{"compound": "tetragonal Ag1 Be2 Ga1 Se4", "space_group": "I-42m", "method": "GGA-PBEsol", "bulk modulus [GPa]": 70}
{"compound": "rhombohedral Ca3 Mo1 O6", "space_group": "R-3", "method": "HSE12s", "bulk modulus [GPa]": 121}
{"compound": "triclinic Br1 Cl2 I3 Y2", "space_group": "P1", "method": "rVV10", "bulk modulus [GPa]": 11}
{"compound": "monoclinic Ba1 Cd1 Sr2 Te4", "space_group": "P2/m", "method": "MACE-MPA-0 (machine-learned potential)", "bulk modulus [GPa]": 33}
{"compound": "orthorhombic Ag1 Ca1 Ga2 Si1", "space_group": "Imm2", "method": "GGA-PBEsol", "bulk modulus [GPa]": 73}
{"compound": "hexagonal Br2 H1 K1", "space_group": "P63/mmc", "method": "GGA-PBEsol", "bulk modulus [GPa]": 10}
{"compound": "monoclinic Ba2 Cu2 Hf1 S5", "space_group": "C2/m", "method": "MACE-MPA-0 (machine-learned potential)", "bulk modulus [GPa]": 55}
{"compound": "trigonal Ge1 Pb3 Sn2", "space_group": "P3m1", "method": "GGA-PBEsol", "bulk modulus [GPa]": 36}